DFT results

| compound | symmetry | system | functional | remark | result | experimental value |
|---|---|---|---|---|---|---|
| rhombohedral BiSbSTe2 | R3m | nanosheet, 2 layers thick | HSE06@PBE | - | calculated smallest direct gap 0.713 eV | - |
| α-PbF2 | Pnma | (001) surface, 3.9 Å film | AM05 | - | CBM depth below vacuum 2.17 eV | - |
| tetragonal Mn2FeNi | P4mm | - | PBEsol | doubtful | total magnetic moment per atom 0.55 μB/atom | - |
| δ-WN(11-20) surface | - | 10.0 Å thick | PBE | - | WF 4.45 eV | WN (phase not stated): work function 5 eV |